First-principles data

crystal & symmetry & case & measured & theory & remark & ΔE_f [eV per atom] \\
\hline
Ca5Au4Mg & P4/mmm, #123 & - & - & DFT-LDA & doubtful: it includes the strain energy of another functional's geometry & -0.63 \\
Y2Ni2In & Immm & - & - & MACE-MPA-0 (machine-learned potential) & - & -0.49 \\
Ba3BiAs4 & Immm, #71 & - & - & SevenNet-l3i5 (machine-learned potential) & - & -0.87 \\
PtBi2SnO6 & R3, #146 & - & - & GGA-PBEsol & - & -0.98 \\
C14H14Cl2N2OZn & P-1 & - & - & rVV10 & - & -0.27 \\
LaFeSe3 & Pnma, #62 & FM spin arrangement & - & GGA-PBEsol & - & -1.07 \\
C7H6N4S & P-1, #2 & - & - & rVV10 & - & 0.05 \\
Sc4CAs2 & I4/mmm, #139 & - & - & OFR2 & - & -1.06 \\
RbAg2TlSe2 & P-3m1, #164 & - & - & GGA-PBEsol & - & -0.44 \\
Ag2VPO6 & C2/m, #12 & - & - & r2SCAN meta-GGA & - & -1.85 \\
Ba5LiZn4 & P4/mmm, #123 & - & - & GAM & - & 0.00 \\
Hf2WTiO8 & C222, #21 & - & - & optPBE-vdW & - & -3.13 \\
Y8AsP3Sb4 & I4/mmm, #139 & - & - & r2SCAN+SOC & - & -1.55 \\
hafnium disulfide & P63/mmc, #194 & - & - & r2SCAN+D3(BJ) & - & -1.65 \\
FeCo2Pt3 & Cm, #8 & - & - & r2SCAN meta-GGA & doubtful: it includes the strain energy of another functional's geometry & -0.10 \\
AgAuB2S4 & I-4 & - & - & r2SCAN+D3(BJ) & doubtful: it includes the strain energy of another functional's geometry & -0.30 \\
AgCuCdSiSe4 & I-4 & - & - & HSE06 hybrid DFT & - & -0.50 \\
Pb2Hg3Se2Te3 & C2/m, #12 & - & - & DFT-LDA & doubtful: it includes the strain energy of another functional's geometry & -0.26 \\
InBPAs & R3m & - & - & GGA-PBEsol & - & 0.01 \\
Zr2SnSSe5 & Cm & - & - & r2SCAN meta-GGA & doubtful: it includes the strain energy of another functional's geometry & -1.17 \\
Sc4PdAg3 & P4/mmm, #123 & - & - & PET-OMAD-S (machine-learned potential) & - & -0.45 \\
Ni3Al & I4/mmm & - & Ni3Al (L1_2, Pm-3m): formation enthalpy -37.5 kcal/mol & SevenNet-0 (machine-learned potential) & - & -0.42 \\
ordered In2S0.5Se2.5 & C2/m, #12 & - & - & r2SCAN meta-GGA & - & -0.62 \\
KLaNb2O6 & C2/m, #12 & - & - & SevenNet-l3i5+D3(BJ) (machine-learned potential) & - & -2.56 \\